First-principles data

Zr4RhPt [Cmmm] by DFT (r2SCAN) -> EFG V_zz (Rh) -5.53 ×10²¹ V/m², η_Q(Rh) 0.07
Na2YCl5 [Cmcm] by r2SCAN+rVV10 -> m*_DOS (electrons) 5.3 m0, conduction band effective density of states N_c at 300 K 3e+20 per cm³, ΔE to next CB 0.00 eV, m_h* 2.6 m0, valence-band density-of-states effective mass 3.7 m0, effective density of states in the valence band at 300 K 1.8e+20 per cm³